Calculated properties

bare Ru(0001), surface Ru atom (bonded to 9 Ru, and to C of the adsorbate; level with the adsorbate-free surface's top heavy atom; one of 2 alike) beside intact adsorbed hexafluorobutadiene, coverage 0.99 per nm²
functional: r2SCAN+rVV10
shortest Ru–Ru bond length: 2.59 angstrom
longest Ru-Ru bond distance: 2.75 angstrom
Ru–C(ads) bond length: 2.15 angstrom